We ran HSE06 ΔSCF on r²SCAN geometries on an O atom (neighbours Ga at 2.05 Å (which has 5 O), In at 2.16 Å (5 O), In at 2.21 Å (4 O), In at 2.23 Å (5 O); 2.44 Å from the defect) at an O vacancy (charge 0; the missing O was bonded to 2 In and 1 Ga; nearest metals In at 2.4 Å, In at 2.5 Å, Ga at 3.1 Å, Ga at 3.4 Å and In at 3.5 Å) in amorphous InGaZnO4 of low density (5.24 g/cm³) (remark: not checked against measurements; a learned potential made the glass) and found that its core-level O 1s binding-energy shift (relative to its element's mean in the defect-free film) is 0.50 eV.